Task: estimate the rev-vdW-DF2 result for NH2NH adsorbed on Ru(0001) precovered with 9.8 CO per nm² (1.02 nm² cell).
Answer: shortest bond from adsorbate N to surface Ru 2.09 Å, N-H bond length within the adsorbate 1.03 Å and N-N bond length within the adsorbate 1.45 Å